NaC<sub>3</sub>H<sub>2</sub>O<sub>3</sub>N<sub>3</sub>·H<sub>2</sub>O (space group P-1, triclinic), p-type transport | HSE06 + SOC (remark: The holes are so heavy that they may hop rather than move in bands, which the calculation assumes) | thermopower at 300 K for a doping level of 1e+18 cm⁻³: 757 μV/K | thermopower at 300 K for a doping level of 1e+19 cm⁻³: 559 μV/K | thermopower at 300 K for a doping level of 1e+20 cm⁻³: 360 μV/K | thermopower at 300 K for a doping level of 1e+21 cm⁻³: 164 μV/K
Y<sub>4</sub>C<sub>7</sub> (space group P2<sub>1</sub>/c, monoclinic), p-type transport | r2SCAN + SOC (remark: The undoped crystal's own electrons and holes change the coefficient by 10 μV/K or more up to 10¹⁹ per cm³ at 300 K, up to 10²⁰ at 600 K and up to 10²⁰ at 900 K, and the second set's often at heavier doping and lower temperature too. Those values, of which some even have their sign reversed, hang on the gap, and on giving electrons and holes the same relaxation time. r2SCAN usually makes a gap too narrow. HSE06 gives these bands a gap of 0.33 eV) | thermopower at 300 K for a doping level of 1e+21 cm⁻³: 42 μV/K
NaB3H8 (space group Pmn21), electrons | HSE06 + SOC | thermopower at 300 K for a doping level of 1e+18 cm⁻³: -632 μV/K | thermopower at 300 K for a doping level of 1e+19 cm⁻³: -434 μV/K | thermopower at 300 K for a doping level of 1e+20 cm⁻³: -238 μV/K | thermopower at 300 K for a doping level of 1e+21 cm⁻³: -70 μV/K
PdSO<sub>3</sub> (palladium(II) sulfite) (space group P2<sub>1</sub>/m, monoclinic), p-type transport | HSE06 + SOC | thermopower at 300 K for a doping level of 1e+18 cm⁻³: 597 μV/K | thermopower at 300 K for a doping level of 1e+19 cm⁻³: 400 μV/K | thermopower at 300 K for a doping level of 1e+20 cm⁻³: 210 μV/K | thermopower at 300 K for a doping level of 1e+21 cm⁻³: 70 μV/K
Ba<sub>4</sub>SrSn<sub>5</sub>O<sub>15</sub> (space group P4/mmm, tetragonal), conduction electrons | HSE06 + SOC | thermopower at 300 K for a doping level of 1e+18 cm⁻³: -296 μV/K | thermopower at 300 K for a doping level of 1e+19 cm⁻³: -122 μV/K | thermopower at 300 K for a doping level of 1e+20 cm⁻³: -25 μV/K
CsSCN (caesium thiocyanate) (space group Pnma, orthorhombic), conduction electrons | HSE06 + SOC | thermopower at 300 K for a doping level of 1e+18 cm⁻³: -618 μV/K | thermopower at 300 K for a doping level of 1e+19 cm⁻³: -420 μV/K | thermopower at 300 K for a doping level of 1e+20 cm⁻³: -226 μV/K | thermopower at 300 K for a doping level of 1e+21 cm⁻³: -62 μV/K
beta-HgS (space group F-43m), holes | HSE06 + SOC | thermopower at 300 K for a doping level of 1e+18 cm⁻³: 546 μV/K | thermopower at 300 K for a doping level of 1e+19 cm⁻³: 350 μV/K | thermopower at 300 K for a doping level of 1e+20 cm⁻³: 169 μV/K | thermopower at 300 K for a doping level of 1e+21 cm⁻³: 50 μV/K
C<sub>4</sub>H<sub>2</sub>KN<sub>3</sub>O (space group P2<sub>1</sub>/c, monoclinic), p-type transport | r2SCAN + SOC (remark: The holes are so heavy that they may hop rather than move in bands, which the calculation assumes) | thermopower at 300 K for a doping level of 1e+18 cm⁻³: 804 μV/K | thermopower at 300 K for a doping level of 1e+19 cm⁻³: 605 μV/K | thermopower at 300 K for a doping level of 1e+20 cm⁻³: 406 μV/K | thermopower at 300 K for a doping level of 1e+21 cm⁻³: 204 μV/K
C<sub>7</sub>H<sub>7</sub>LaN<sub>2</sub>O<sub>8</sub> (space group P-1, triclinic), p-type transport | HSE06 + SOC (remark: The holes are so heavy that they may hop rather than move in bands, which the calculation assumes) | thermopower at 300 K for a doping level of 1e+18 cm⁻³: 726 μV/K | thermopower at 300 K for a doping level of 1e+19 cm⁻³: 528 μV/K | thermopower at 300 K for a doping level of 1e+20 cm⁻³: 329 μV/K | thermopower at 300 K for a doping level of 1e+21 cm⁻³: 131 μV/K
Ge<sub>2</sub>AsS<sub>2</sub> (space group C2/m, monoclinic), p-type transport | r2SCAN + SOC (remark: The undoped crystal's own electrons and holes change the coefficient by 10 μV/K or more up to 10²¹ per cm³ at 300 K, up to 10²¹ at 600 K and up to 10²¹ at 900 K, and the second set's often at heavier doping and lower temperature too. Those values hang on the overlap, and on giving electrons and holes the same relaxation time. r2SCAN can close a real gap. HSE06 gives these bands no gap) | thermopower at 300 K for a doping level of 1e+19 cm⁻³: 5 μV/K
tetragonal potassium chlorostannate, conduction electrons | r2SCAN + SOC | thermopower at 300 K for a doping level of 1e+21 cm⁻³: -21 μV/K
YPtGe<sub>2</sub> (space group Immm, orthorhombic), p-type transport | HSE06 + SOC | thermopower at 300 K for a doping level of 1e+18 cm⁻³: 3 μV/K | thermopower at 300 K for a doping level of 1e+19 cm⁻³: 3 μV/K
Ru<sub>4</sub>Al<sub>3</sub>B<sub>2</sub> (space group P4/mmm, tetragonal), conduction electrons | r2SCAN + SOC (remark: The undoped crystal's own electrons and holes change the coefficient by 10 μV/K or more up to 10²¹ per cm³ at 300 K, up to 10²¹ at 600 K and up to 10²¹ at 900 K, and the second set's often at heavier doping and lower temperature too. Those values, of which some even have their sign reversed, hang on the overlap, and on giving electrons and holes the same relaxation time. r2SCAN can close a real gap. HSE06 gives these bands no gap) | thermopower at 300 K for a doping level of 1e+18 cm⁻³: 1 μV/K | thermopower at 300 K for a doping level of 1e+19 cm⁻³: 1 μV/K | thermopower at 300 K for a doping level of 1e+20 cm⁻³: 1 μV/K | thermopower at 300 K for a doping level of 1e+21 cm⁻³: 3 μV/K
BiInS<sub>2</sub> (space group R-3m, rhombohedral), conduction electrons | r2SCAN + SOC (remark: The undoped crystal's own electrons and holes change the coefficient by 10 μV/K or more up to 10²¹ per cm³ at 300 K, up to 10²¹ at 600 K and up to 10²¹ at 900 K, and the second set's often at heavier doping and lower temperature too. Those values hang on the overlap, and on giving electrons and holes the same relaxation time. r2SCAN can close a real gap. HSE06 gives these bands no gap) | thermopower at 300 K for a doping level of 1e+18 cm⁻³: -1 μV/K | thermopower at 300 K for a doping level of 1e+19 cm⁻³: -1 μV/K
Y<sub>2</sub>TeO<sub>6</sub> (space group P2<sub>1</sub>2<sub>1</sub>2<sub>1</sub>, orthorhombic), conduction electrons | HSE06 + SOC | thermopower at 300 K for a doping level of 1e+21 cm⁻³: -12 μV/K
BaAl2Se4 (space group Cccm), electrons | r2SCAN + SOC | thermopower at 300 K for a doping level of 1e+21 cm⁻³: -34 μV/K
NH<sub>4</sub>La(SO<sub>4</sub>)<sub>2</sub> (lanthanum ammonium sulfate) (space group P2<sub>1</sub>/m, monoclinic), conduction electrons | HSE06 + SOC | thermopower at 300 K for a doping level of 1e+18 cm⁻³: -524 μV/K | thermopower at 300 K for a doping level of 1e+19 cm⁻³: -331 μV/K | thermopower at 300 K for a doping level of 1e+20 cm⁻³: -175 μV/K | thermopower at 300 K for a doping level of 1e+21 cm⁻³: -83 μV/K
Pd<sub>2</sub>OF<sub>2</sub> (space group I4<sub>1</sub>/amd, tetragonal), p-type transport | HSE06 + SOC (remark: The holes are so heavy that they may hop rather than move in bands, which the calculation assumes) | thermopower at 300 K for a doping level of 1e+18 cm⁻³: 776 μV/K | thermopower at 300 K for a doping level of 1e+19 cm⁻³: 578 μV/K | thermopower at 300 K for a doping level of 1e+20 cm⁻³: 382 μV/K | thermopower at 300 K for a doping level of 1e+21 cm⁻³: 200 μV/K
ZrCuSiP (space group P4/nmm), holes | HSE06 + SOC | thermopower at 300 K for a doping level of 1e+18 cm⁻³: -4 μV/K | thermopower at 300 K for a doping level of 1e+19 cm⁻³: -4 μV/K | thermopower at 300 K for a doping level of 1e+20 cm⁻³: -5 μV/K
GaSe (gallium monoselenide) (space group P-6m2, hexagonal), p-type transport | r2SCAN + SOC | thermopower at 300 K for a doping level of 1e+21 cm⁻³: 27 μV/K
Mg<sub>2</sub>AuAlSe<sub>4</sub> (space group I-42m, tetragonal), p-type transport | HSE06 + SOC | thermopower at 300 K for a doping level of 1e+18 cm⁻³: 731 μV/K | thermopower at 300 K for a doping level of 1e+19 cm⁻³: 533 μV/K | thermopower at 300 K for a doping level of 1e+20 cm⁻³: 337 μV/K | thermopower at 300 K for a doping level of 1e+21 cm⁻³: 151 μV/K
BaCu<sub>2</sub>O<sub>2</sub> (space group I4<sub>1</sub>/amd, tetragonal), p-type transport | HSE06 + SOC | thermopower at 300 K for a doping level of 1e+18 cm⁻³: 579 μV/K | thermopower at 300 K for a doping level of 1e+19 cm⁻³: 382 μV/K | thermopower at 300 K for a doping level of 1e+20 cm⁻³: 198 μV/K | thermopower at 300 K for a doping level of 1e+21 cm⁻³: 67 μV/K
Li<sub>2</sub>Sb (space group P-62c, hexagonal), p-type transport | HSE06 + SOC | thermopower at 300 K for a doping level of 1e+18 cm⁻³: 2 μV/K | thermopower at 300 K for a doping level of 1e+19 cm⁻³: 2 μV/K | thermopower at 300 K for a doping level of 1e+20 cm⁻³: 3 μV/K
CuAuSe<sub>4</sub> (space group P2<sub>1</sub>/m, monoclinic), conduction electrons | r2SCAN + SOC (remark: The undoped crystal's own electrons and holes change the coefficient by 10 μV/K or more up to 10¹⁸ per cm³ at 300 K, up to 10¹⁹ at 600 K and up to 10²⁰ at 900 K, and the second set's often at heavier doping and lower temperature too. Those values hang on the gap, and on giving electrons and holes the same relaxation time. r2SCAN usually makes a gap too narrow. HSE06 gives these bands a gap of 0.52 eV) | thermopower at 300 K for a doping level of 1e+21 cm⁻³: -34 μV/K
hexagonal GST147 (space group P-3m1, trigonal), p-type transport | r2SCAN + SOC (remark: The undoped crystal's own electrons and holes change the coefficient by 10 μV/K or more up to 10¹⁸ per cm³ at 300 K, up to 10¹⁹ at 600 K and up to 10²⁰ at 900 K, and the second set's often at heavier doping and lower temperature too. Those values hang on the gap, and on giving electrons and holes the same relaxation time. r2SCAN usually makes a gap too narrow. HSE06 gives these bands a gap of 0.10 eV) | thermopower at 300 K for a doping level of 1e+21 cm⁻³: 9 μV/K
Pb<sub>5</sub>Zr<sub>2</sub>Ti<sub>3</sub>O<sub>15</sub> (PZT 40/60) (space group Pmm2, orthorhombic), conduction electrons | r2SCAN + SOC | thermopower at 300 K for a doping level of 1e+18 cm⁻³: -655 μV/K | thermopower at 300 K for a doping level of 1e+19 cm⁻³: -457 μV/K | thermopower at 300 K for a doping level of 1e+20 cm⁻³: -260 μV/K | thermopower at 300 K for a doping level of 1e+21 cm⁻³: -59 μV/K
PdP<sub>2</sub> (palladium diphosphide) (space group C2/c, monoclinic), p-type transport | HSE06 + SOC | thermopower at 300 K for a doping level of 1e+18 cm⁻³: 616 μV/K | thermopower at 300 K for a doping level of 1e+19 cm⁻³: 418 μV/K | thermopower at 300 K for a doping level of 1e+20 cm⁻³: 224 μV/K | thermopower at 300 K for a doping level of 1e+21 cm⁻³: 63 μV/K
BeS (beryllium monosulfide) (space group P6<sub>3</sub>mc, hexagonal), conduction electrons | HSE06 + SOC | thermopower at 300 K for a doping level of 1e+18 cm⁻³: -491 μV/K | thermopower at 300 K for a doping level of 1e+19 cm⁻³: -295 μV/K | thermopower at 300 K for a doping level of 1e+20 cm⁻³: -111 μV/K | thermopower at 300 K for a doping level of 1e+21 cm⁻³: -26 μV/K
elpasolite cesium sodium lanthanum chloride, conduction electrons | r2SCAN + SOC (remark: The electrons are so heavy that they may hop rather than move in bands, which the calculation assumes) | thermopower at 300 K for a doping level of 1e+21 cm⁻³: -338 μV/K
ZnS (zinc monosulfide) (space group P6<sub>3</sub>mc, hexagonal), p-type transport | r2SCAN + SOC | thermopower at 300 K for a doping level of 1e+18 cm⁻³: 562 μV/K | thermopower at 300 K for a doping level of 1e+20 cm⁻³: 192 μV/K
BaSrOTe (space group P4/nmm, tetragonal), p-type transport | HSE06 + SOC | thermopower at 300 K for a doping level of 1e+18 cm⁻³: 557 μV/K | thermopower at 300 K for a doping level of 1e+19 cm⁻³: 360 μV/K | thermopower at 300 K for a doping level of 1e+20 cm⁻³: 176 μV/K | thermopower at 300 K for a doping level of 1e+21 cm⁻³: 56 μV/K
Bi<sub>2</sub>Ge<sub>3</sub>Te<sub>6</sub> (space group R3m, rhombohedral), p-type transport | HSE06 + SOC | thermopower at 300 K for a doping level of 1e+19 cm⁻³: 3 μV/K | thermopower at 300 K for a doping level of 1e+21 cm⁻³: 6 μV/K